Calculated properties

According to r²SCAN+rVV10//rev-vdW-DF2, CH3CHCHC* dissociation to CH2CHCHC* + H* at the (100) surface of iridium (remark: the same calculation in rev-vdW-DF2 missed its lab check) has an ETS − EIS, with the adsorbed reactant as initial state of 0.54 eV.

At the RPBE//rev-vdW-DF2 level, the surface reaction Al(C2H5)3Cl* → Al(C2H5)3* + Cl* over η2-CuAl(001) (Al/Cu termination, b < c < a setting) (remark: only an estimate, as no saddle converged) shows an ETS − EIS, with the adsorbed reactant as initial state of 0.89 eV.

According to optB88-vdW//rev-vdW-DF2, the reaction Rh(hfac)(CO)2* → Rh(hfac)(CO)* + CO* on Rh(111) precovered with 5.7 CO per nm² (1.57 nm² cell, hfac: hexafluoroacetylacetonate) (remark: the same calculation in rev-vdW-DF2 missed its lab check on clean surfaces' barriers) has an ETS − EIS, with the adsorbed reactant as initial state of 0.24 eV, an apparent activation energy relative to the gas-phase reactant of -2.45 eV and a coverage-induced shift of the transition-state energy from its clean-surface value, both relative to the gas phase of 0.58 eV.

According to r²SCAN+rVV10//rev-vdW-DF2, the reaction CH3CH2OH* → CH3CHOH* + H* on Ru(0001) precovered with 4.9 C2H5 per nm² (1.02 nm² cell) (remark: the same calculation in rev-vdW-DF2 missed its lab check on clean surfaces' barriers; the layer has a lower arrangement that the search missed; the barrier may be too high, as the path starts above the reactants' lowest state; the search may have missed a lower arrangement of the layer) has an ETS − EIS, with the adsorbed reactant as initial state of 1.13 eV, an Ea,rev (from separately adsorbed products) of 0.98 eV, an apparent activation energy relative to the gas-phase reactant of 0.33 eV and a coverage-induced shift of the transition-state energy from its clean-surface value, both relative to the gas phase of 0.72 eV.

According to r²SCAN+rVV10//rev-vdW-DF2, the reaction MoO2(acac)2* → MoO(acac)2* + O* on Mo(110) precovered with 4.6 O per nm² (1.75 nm² cell, acac: acetylacetonate) (remark: the same calculation in rev-vdW-DF2 missed its lab check on clean surfaces' barriers; the barrier may be too high, as the path starts above the reactants' lowest state; the saddle has no imaginary mode on a rigid slab) has an ETS − EIS, with the adsorbed reactant as initial state of 0.58 eV and an apparent activation energy relative to the gas-phase reactant of -5.57 eV.

According to rev-vdW-DF2, Al(dmap)(CH3)* → Al(CH3)* + dmap* on the Al-terminated NiAl(100) surface (dmap: 1-dimethylamino-2-propoxide) (remark: this method missed its lab check; the barrier may be far too high, as the path may not begin at the reactant's lowest pose; DFT didn't follow the whole path) has an ETS − EIS, with the adsorbed reactant as initial state of 0.53 eV.

According to RPBE//rev-vdW-DF2, the reaction Sc(acac)3* → Sc(CH3C(O)CHC(CH2)O)(acac)2* + H* on Sc/Si-terminated ScSi(010) (axes c < a < b) (acac: acetylacetonate) has an ETS − EIS, with the adsorbed reactant as initial state of 0.88 eV and an apparent activation energy relative to the gas-phase reactant of -1.32 eV.

According to optB88-vdW//rev-vdW-DF2, the elementary step AlH3(N(CH3)3)* → AlH2(N(CH3)3)* + H* over the Al/Ru-terminated RuAl(110) slab (remark: the same calculation in rev-vdW-DF2 missed its lab check; it probably has a faster way to split) has an ETS − EIS, with the adsorbed reactant as initial state of 0.09 eV and an apparent activation energy relative to the gas-phase reactant of -3.49 eV.